With HSE06 on r2SCAN geometries, we obtain for a Ga atom (bonded to 4 O at 1.82 to 1.87 Å) (the lower in coupling of 2 such) in a-In–Ga–Zn–O with cation ratio In:Ga:Zn = 1:4:1 (quenched, defect-free, sample ID 8) (remark: such values missed their lab check; a learned potential made the glass) a quadrupole interaction constant C_Q of the ⁷¹Ga nucleus of -5.1 MHz. Calculations on an O atom (bonded to 2 In and 2 Zn; 3.54 Å from the defect) at an O vacancy holding two H (charge +2; as one H on metal and a hydroxyl; the missing O was bonded to 2 In, 1 Ga and 1 Zn; nearest metals In at 2.2 Å, Zn at 2.2 Å, In at 2.3 Å, Ga at 2.3 Å and In at 3.4 Å) in a-In–Ga–Zn–O with cation ratio In:Ga:Zn = 5:1:3 with LAK on r2SCAN geometries (remark: such values missed their lab check; a learned potential made the glass) yield a ¹⁷O quadrupolar coupling constant C_Q of -2.52 MHz. With BEEF-vdW on rev-vdW-DF2 geometries, we obtain for an ordered monolayer of the alkene C12H7F17 (Ge-H* + R-CH=CH2 → Ge-CH2CH2R*, R = 1H,1H,2H,2H-perfluorodecyl) on hydrogen-terminated germanium (111) surface with a single hydrogen atom on every outermost germanium atom (coverage 2.41 molecules nm⁻², 1 per surface cell) (remark: not checked against measurements) a monolayer formation energy per molecule from the uncoated substrate and the vapor (negative values favorable) of -1.82 eV. Calculations on the reaction Si(CH3)(N(CH3)2)* → SiN(CH3)2* + CH3* on W(110) with r2SCAN+rVV10//rev-vdW-DF2 (remark: the same calculation in rev-vdW-DF2 missed its lab check) yield an activation barrier relative to the adsorbed reactant of 1.04 eV.